With WC, we obtain for a neutral In vacancy defect (site 2 of 2) in ordered In0.375Ga0.625P [#25] (32-atom cell, chemical potentials of the pure elements) (remark: doubtful: it includes the strain energy of another functional's geometry) a formation enthalpy of 3.37 eV.
Calculations on a neutral Sb vacancy defect (next to 3 Pt and 1 Sb) in RhPt3Sb8 [#148] (24-atom cell, chemical potentials of the pure elements) with GGA-PBEsol yield a formation enthalpy of 2.90 eV.
Calculations on a neutral W vacancy defect in WMnFe4 [#216] (24-atom cell, chemical potentials of the pure elements) with r²SCAN yield a formation enthalpy of 3.72 eV.
With PET-OMat-S (machine-learned potential), we obtain for a neutral N vacancy defect (next to 2 Mg and 4 Zr) in MgZr4N5 [#87] (30-atom cell, chemical potentials of the pure elements) a formation enthalpy of 3.66 eV.
With PBEsol+D3(BJ), we obtain for a neutral Li vacancy (9-fold site) in Li14P2N6O3 [P-3] (25-atom cell, from the pure elements) (remark: doubtful: it includes the strain energy of another functional's geometry) a formation enthalpy of 2.53 eV.
Calculations on a neutral O interstitial in Hf8CN5 [Cm] (28-atom cell, from the pure elements) with r²SCAN (remark: doubtful) yield a formation enthalpy of -5.24 eV.
With r²SCAN, we obtain for a neutral F interstitial in ordered Sc0.625In0.375N [#65] (32-atom cell, chemical potentials of the pure elements) a formation enthalpy of 1.41 eV.
With GAM, we obtain for a neutral Ar interstitial in HgCrF6 [R-3] (32-atom cell, from the pure elements) (remark: doubtful: it includes the strain energy of another functional's geometry) a formation enthalpy of 2.17 eV.